With HSE06, we obtain for Na3 Ni1 O3 (P-1, #2) (temperature: 300) a proportion of heat-carrying phonon scattering due to 4-phonon interactions at 300 K (Peierls-Boltzmann equation, HSE06 hybrid functional) of 12.8 % and a HSE06 BTE mean free path Λ_50 at 50% thermal conductivity accumulation at 300 K of 12.9 nm. With HSE06, we obtain for Sr2MnHfO6 (I4/m) (temperature: 300) a proportion of heat-carrying phonon scattering due to 4-phonon interactions at 300 K (Peierls-Boltzmann equation, HSE06 hybrid functional) of 16.4 % and a HSE06 BTE mean free path Λ_50 at 50% thermal conductivity accumulation at 300 K of 2.6 nm. With HSE06, we obtain for Cu1 Mn1 O2 (C2/m, #12) (temperature: 300) a proportion of heat-carrying phonon scattering due to 4-phonon interactions at 300 K (Peierls-Boltzmann equation, HSE06 hybrid functional) of 12.9 % and a HSE06 BTE mean free path Λ_50 at 50% thermal conductivity accumulation at 300 K of 89.3 nm. Calculations on GdVO4 (I41/amd) (temperature: 300) with HSE06 yield a proportion of heat-carrying phonon scattering due to 4-phonon interactions at 300 K (Peierls-Boltzmann equation, HSE06 hybrid functional) of 6.5 % and a HSE06 BTE mean free path Λ_50 at 50% thermal conductivity accumulation at 300 K of 35.7 nm. With HSE06, we obtain for Cr1 Mn2 O6 Sb1 (R3, #146) (temperature: 300) a proportion of heat-carrying phonon scattering due to 4-phonon interactions at 300 K (Peierls-Boltzmann equation, HSE06 hybrid functional) of 8.1 % and a HSE06 BTE mean free path Λ_50 at 50% thermal conductivity accumulation at 300 K of 64.6 nm. Calculations on Sn2O3 (R-3) with HSE06+D3 yield a proportion of heat-carrying phonon scattering due to 4-phonon interactions at 300 K (Peierls-Boltzmann equation, HSE06 hybrid functional) of 3.7 %, a HSE06 BTE mean free path Λ_50 at 50% thermal conductivity accumulation at 300 K of 178.2 nm, a mean lattice contribution to the thermal conductivity at 300 K with all elements monoisotopic (Boltzmann equation, HSE06) of 19.30 W m⁻¹ K⁻¹ and an increase in lattice thermal conductivity on isotopic purification at 300 K (HSE06) of 2.5 %. Calculations on Hf1 N2 Ti1 (P63/mmc, #194) (temperature: 300, grain: 20) with HSE06 yield a proportion of heat-carrying phonon scattering due to 4-phonon interactions at 300 K (Peierls-Boltzmann equation, HSE06 hybrid functional) of 4.0 % and a HSE06 BTE mean free path Λ_50 at 50% thermal conductivity accumulation at 300 K of 82.7 nm. With HSE06, we obtain for Cr2 O8 Sn1 Te1 (Cmmm, #65) (temperature: 300) a proportion of heat-carrying phonon scattering due to 4-phonon interactions at 300 K (Peierls-Boltzmann equation, HSE06 hybrid functional) of 3.0 % and a HSE06 BTE mean free path Λ_50 at 50% thermal conductivity accumulation at 300 K of 112.1 nm. With HSE06, we obtain for Gd2 O5 Zr1 (Pnma, #62) (temperature: 300) a proportion of heat-carrying phonon scattering due to 4-phonon interactions at 300 K (Peierls-Boltzmann equation, HSE06 hybrid functional) of 3.9 % and a HSE06 BTE mean free path Λ_50 at 50% thermal conductivity accumulation at 300 K of 53.2 nm. With HSE06, we obtain for As1 Gd2 O5 (P-1, #2) (temperature: 300) a proportion of heat-carrying phonon scattering due to 4-phonon interactions at 300 K (Peierls-Boltzmann equation, HSE06 hybrid functional) of 7.0 % and a HSE06 BTE mean free path Λ_50 at 50% thermal conductivity accumulation at 300 K of 17.2 nm. Calculations on Hf1 O4 V1 (P2/c, #13) (temperature: 300) with HSE06 yield a proportion of heat-carrying phonon scattering due to 4-phonon interactions at 300 K (Peierls-Boltzmann equation, HSE06 hybrid functional) of 4.0 % and a HSE06 BTE mean free path Λ_50 at 50% thermal conductivity accumulation at 300 K of 39.1 nm. Calculations on Hf2 Mo1 O6 (P-1, #2) (temperature: 300) with HSE06 yield a proportion of heat-carrying phonon scattering due to 4-phonon interactions at 300 K (Peierls-Boltzmann equation, HSE06 hybrid functional) of 2.4 % and a HSE06 BTE mean free path Λ_50 at 50% thermal conductivity accumulation at 300 K of 69.9 nm. With HSE06+D3, we obtain for Ge2 Te3 (P-31m, #162) a proportion of heat-carrying phonon scattering due to 4-phonon interactions at 300 K (Peierls-Boltzmann equation, HSE06 hybrid functional) of 5.9 % and a HSE06 BTE mean free path Λ_50 at 50% thermal conductivity accumulation at 300 K of 23.7 nm. With HSE06, we obtain for Cu1 O6 V2 (P-1, #2) (temperature: 300) a proportion of heat-carrying phonon scattering due to 4-phonon interactions at 300 K (Peierls-Boltzmann equation, HSE06 hybrid functional) of 22.6 % and a HSE06 BTE mean free path Λ_50 at 50% thermal conductivity accumulation at 300 K of 4.8 nm. With HSE06, we obtain for orthorhombic CrVO4 (Cmcm) (temperature: 300) a proportion of heat-carrying phonon scattering due to 4-phonon interactions at 300 K (Peierls-Boltzmann equation, HSE06 hybrid functional) of 3.2 % and a HSE06 BTE mean free path Λ_50 at 50% thermal conductivity accumulation at 300 K of 74.8 nm. With HSE06, we obtain for N2 Sc3 Tl1 (P63/mmc, #194) (temperature: 300) a proportion of heat-carrying phonon scattering due to 4-phonon interactions at 300 K (Peierls-Boltzmann equation, HSE06 hybrid functional) of 7.6 % and a HSE06 BTE mean free path Λ_50 at 50% thermal conductivity accumulation at 300 K of 38.4 nm. With HSE06, we obtain for Mn1 O12 Sb4 (P2, #3) (temperature: 300) a proportion of heat-carrying phonon scattering due to 4-phonon interactions at 300 K (Peierls-Boltzmann equation, HSE06 hybrid functional) of 7.5 % and a HSE06 BTE mean free path Λ_50 at 50% thermal conductivity accumulation at 300 K of 60.1 nm. With HSE06, we obtain for In3 N2 Sc7 (I4/mmm, #139) (temperature: 300) a proportion of heat-carrying phonon scattering due to 4-phonon interactions at 300 K (Peierls-Boltzmann equation, HSE06 hybrid functional) of 5.6 % and a HSE06 BTE mean free path Λ_50 at 50% thermal conductivity accumulation at 300 K of 62.3 nm. With HSE06+D3, we obtain for tetragonal SnO (temperature: 300) a proportion of heat-carrying phonon scattering due to 4-phonon interactions at 300 K (Peierls-Boltzmann equation, HSE06 hybrid functional) of 4.9 % and a HSE06 BTE mean free path Λ_50 at 50% thermal conductivity accumulation at 300 K of 28.6 nm. Calculations on O4 Ti2 V1 (C2/m, #12) (temperature: 300) with HSE06 yield a proportion of heat-carrying phonon scattering due to 4-phonon interactions at 300 K (Peierls-Boltzmann equation, HSE06 hybrid functional) of 3.4 % and a HSE06 BTE mean free path Λ_50 at 50% thermal conductivity accumulation at 300 K of 40.4 nm. With HSE06, we obtain for O5 Sr1 V2 (Pmmn, #59) (temperature: 300) a proportion of heat-carrying phonon scattering due to 4-phonon interactions at 300 K (Peierls-Boltzmann equation, HSE06 hybrid functional) of 6.6 % and a HSE06 BTE mean free path Λ_50 at 50% thermal conductivity accumulation at 300 K of 23.7 nm. With HSE06, we obtain for Cr1 La1 O6 P1 (Cc, #9) (temperature: 300) a proportion of heat-carrying phonon scattering due to 4-phonon interactions at 300 K (Peierls-Boltzmann equation, HSE06 hybrid functional) of 5.1 % and a HSE06 BTE mean free path Λ_50 at 50% thermal conductivity accumulation at 300 K of 16.4 nm. Calculations on In1 N1 Ti1 Zr1 (P63mc, #186) (temperature: 300) with HSE06 yield a proportion of heat-carrying phonon scattering due to 4-phonon interactions at 300 K (Peierls-Boltzmann equation, HSE06 hybrid functional) of 6.8 %, a HSE06 BTE mean free path Λ_50 at 50% thermal conductivity accumulation at 300 K of 40.7 nm and an increase in lattice thermal conductivity on isotopic purification at 300 K (HSE06) of 7.03 %. With HSE06, we obtain for La2 Sn1 Te1 (R-3m, #166) (temperature: 300) a proportion of heat-carrying phonon scattering due to 4-phonon interactions at 300 K (Peierls-Boltzmann equation, HSE06 hybrid functional) of 17.0 %, a HSE06 BTE mean free path Λ_50 at 50% thermal conductivity accumulation at 300 K of 43.3 nm and an increase in lattice thermal conductivity on isotopic purification at 300 K (HSE06) of 4.4 %.